| crystal | symmetry | case | theory | remark | result |
|---|---|---|---|---|---|
| trigonal Sn₃SbAs₂ | P3̄m1, no. 164 | - | r²SCAN+rVV10 | - | weighted surface energy of the Wulff shape 0.548 J m⁻²; ECS flatness 1; particle elongation (Gibbs–Wulff construction) 1.03; particle sphericity from the Wulff construction 0.91; formation energy of a 5-nanometer particle 0.066 eV/atom |
| orthorhombic Ta₂TiB₄ | Immm, no. 71 | - | r2SCAN meta-GGA | - | weighted surface energy of the Wulff shape 3.456 J m⁻²; Wulff area ratio A_{hkl}/A_total for the dominant form 38 %; ECS flatness 1.01; particle elongation (Gibbs–Wulff construction) 1.04; particle sphericity from the Wulff construction 0.95; formation energy of a 5-nanometer particle -0.693 eV/atom |
| ThSbSe | P4/nmm | - | r2SCAN meta-GGA | - | weighted surface energy of the Wulff shape 0.61 J m⁻²; Wulff area ratio A_{hkl}/A_total for the dominant form 45 %; ECS flatness 1; particle elongation (Gibbs–Wulff construction) 1.01; particle sphericity from the Wulff construction 0.93; formation energy of a 5-nanometer particle -1.318 eV/atom |
| ScZrP | Pnma | - | r2SCAN meta-GGA | - | weighted surface energy of the Wulff shape 1.433 J m⁻²; Wulff area ratio A_{hkl}/A_total for the dominant form 27 %; ECS flatness 1.1; particle elongation (Gibbs–Wulff construction) 1.05; particle sphericity from the Wulff construction 0.96; formation energy of a 5-nanometer particle -0.950 eV/atom |
| rhombohedral Mn₃V₃Si₂ | R3m, no. 160 | - | r2SCAN meta-GGA | - | weighted surface energy of the Wulff shape 2.201 J m⁻²; ECS flatness 1; particle elongation (Gibbs–Wulff construction) 1; particle sphericity from the Wulff construction 0.95; formation energy of a 5-nanometer particle -0.190 eV/atom |
| orthorhombic Al₂MgSiN₄ | Pmn2₁, no. 31 | - | r²SCAN+rVV10 | - | weighted surface energy of the Wulff shape 2.63 J m⁻²; ECS flatness 1.109; formation energy of a 5-nanometer particle -1.319 eV/atom |
| hexagonal GaNbZr | P6₃/mmc, no. 194 | - | r2SCAN meta-GGA | - | weighted surface energy of the Wulff shape 2.11 J m⁻²; Wulff area ratio A_{hkl}/A_total for the dominant form 45 %; ECS flatness 1; particle elongation (Gibbs–Wulff construction) 1.02; particle sphericity from the Wulff construction 0.96; formation energy of a 5-nanometer particle -0.151 eV/atom |
| Cu2MgSiTeSe3 | Pmn21 | - | r²SCAN+rVV10 | - | weighted surface energy of the Wulff shape 0.45 J m⁻² |
| orthorhombic CuPd₆Mn₂ | Immm, no. 71 | - | r2SCAN meta-GGA | - | weighted surface energy of the Wulff shape 1.51 J m⁻²; ECS flatness 1.02; particle elongation (Gibbs–Wulff construction) 1.04; particle sphericity from the Wulff construction 0.92; formation energy of a 5-nanometer particle -0.132 eV/atom |
| CrTeCl | Pmmn | - | r²SCAN+rVV10 | - | weighted surface energy of the Wulff shape 0.27 J m⁻²; Wulff area ratio A_{hkl}/A_total for the dominant form 54 %; ECS flatness 2.58; particle elongation (Gibbs–Wulff construction) 1.14; particle sphericity from the Wulff construction 0.76; formation energy of a 5-nanometer particle -0.855 eV/atom |
| hexagonal AlTi₂B₂ | P6̄m2, no. 187 | - | r2SCAN meta-GGA | - | weighted surface energy of the Wulff shape 2.503 J m⁻²; Wulff area ratio A_{hkl}/A_total for the dominant form 45 %; ECS flatness 1.12; particle elongation (Gibbs–Wulff construction) 1; particle sphericity from the Wulff construction 0.95; formation energy of a 5-nanometer particle -0.594 eV/atom |
| rhombohedral Nb₂TiC₂ | R3̄m, no. 166 | - | r2SCAN meta-GGA | - | weighted surface energy of the Wulff shape 2.354 J m⁻²; Wulff area ratio A_{hkl}/A_total for the dominant form 74 %; ECS flatness 1.03; particle elongation (Gibbs–Wulff construction) 1; particle sphericity from the Wulff construction 0.86; formation energy of a 5-nanometer particle -0.513 eV/atom |
| cubic AlTcTi₂ | Fm3̄m, no. 225 | - | r2SCAN meta-GGA | - | weighted surface energy of the Wulff shape 2.21 J m⁻²; ECS flatness 1; particle elongation (Gibbs–Wulff construction) 1; particle sphericity from the Wulff construction 0.96; formation energy of a 5-nanometer particle -0.256 eV/atom |
| double perovskite OsNiLa₂O₆ | - | - | r2SCAN meta-GGA | - | weighted surface energy of the Wulff shape 1.344 J m⁻²; Wulff area ratio A_{hkl}/A_total for the dominant form 17 %; ECS flatness 1.05; particle elongation (Gibbs–Wulff construction) 1.03; particle sphericity from the Wulff construction 0.95; formation energy of a 5-nanometer particle -2.326 eV/atom |
| orthorhombic AgAsSe | Pnma, no. 62 | - | r2SCAN meta-GGA | - | weighted surface energy of the Wulff shape 0.30 J m⁻²; Wulff area ratio A_{hkl}/A_total for the dominant form 34 %; ECS flatness 1.18; particle elongation (Gibbs–Wulff construction) 1; particle sphericity from the Wulff construction 0.90; formation energy of a 5-nanometer particle -0.026 eV/atom |
| orthorhombic YRb₅O₄ | Pbca, no. 61 | - | r2SCAN meta-GGA | - | weighted surface energy of the Wulff shape 0.35 J m⁻²; Wulff area ratio A_{hkl}/A_total for the dominant form 62 %; ECS flatness 1.2; particle elongation (Gibbs–Wulff construction) 1.046; particle sphericity from the Wulff construction 0.92; formation energy of a 5-nanometer particle -1.734 eV/atom |
| nitratine (sodium nitrate) | - | face: (1 0 0) | r2SCAN meta-GGA | - | weighted surface energy of the Wulff shape 0.21 J m⁻²; Wulff area ratio A_{hkl}/A_total for the dominant form 89 %; ECS flatness 1.45; particle elongation (Gibbs–Wulff construction) 1; particle sphericity from the Wulff construction 0.825; formation energy of a 5-nanometer particle -0.978 eV/atom |
| orthorhombic Pt₃V₂ | Immm, no. 71 | - | r2SCAN meta-GGA | - | weighted surface energy of the Wulff shape 2.156 J m⁻²; ECS flatness 1.01; particle elongation (Gibbs–Wulff construction) 1.04; particle sphericity from the Wulff construction 0.92; formation energy of a 5-nanometer particle -0.367 eV/atom |
| perovskite calcium titanium oxide | Pnma, no. 62 | face: (0 0 1) | r2SCAN meta-GGA | - | weighted surface energy of the Wulff shape 1.18 J m⁻²; Wulff area ratio A_{hkl}/A_total for the dominant form 46 %; ECS flatness 1; particle elongation (Gibbs–Wulff construction) 1; particle sphericity from the Wulff construction 0.94; formation energy of a 5-nanometer particle -3.342 eV/atom |
| trigonal ZrY₂N₃ | P3̄m1, no. 164 | - | DFT (PBEsol) | - | weighted surface energy of the Wulff shape 1.279 J m⁻²; Wulff area ratio A_{hkl}/A_total for the dominant form 100 %; ECS flatness 1; particle elongation (Gibbs–Wulff construction) 1.01; particle sphericity from the Wulff construction 0.81; formation energy of a 5-nanometer particle -1.744 eV/atom |
| orthorhombic InMnCuSe₃ | C222₁, no. 20 | - | r²SCAN+rVV10 | - | weighted surface energy of the Wulff shape 0.60 J m⁻²; Wulff area ratio A_{hkl}/A_total for the dominant form 35 %; ECS flatness 1.07; particle elongation (Gibbs–Wulff construction) 1.05; particle sphericity from the Wulff construction 0.914; formation energy of a 5-nanometer particle -0.537 eV/atom |
| tetragonal ZnBeGe₂As₄ | I4̄, no. 82 | - | r²SCAN+rVV10 | - | weighted surface energy of the Wulff shape 0.991 J m⁻²; Wulff area ratio A_{hkl}/A_total for the dominant form 31 %; ECS flatness 1; particle elongation (Gibbs–Wulff construction) 1.01; particle sphericity from the Wulff construction 0.96; formation energy of a 5-nanometer particle -0.059 eV/atom |
| trigonal Hf₃LiS₆ | P3̄1m, no. 162 | - | rev-vdW-DF2 | with most of the surface rearranged | weighted surface energy of the Wulff shape 0.53 J m⁻²; Wulff area ratio A_{hkl}/A_total for the dominant form 39 %; ECS flatness 2.32; particle elongation (Gibbs–Wulff construction) 1; particle sphericity from the Wulff construction 0.82; formation energy of a 5-nanometer particle -1.545 eV/atom |
| trigonal Co₃Fe₂Si | P3̄m1, no. 164 | - | r2SCAN meta-GGA | - | weighted surface energy of the Wulff shape 2.518 J m⁻²; ECS flatness 1.02; particle elongation (Gibbs–Wulff construction) 1; particle sphericity from the Wulff construction 0.94; formation energy of a 5-nanometer particle -0.112 eV/atom |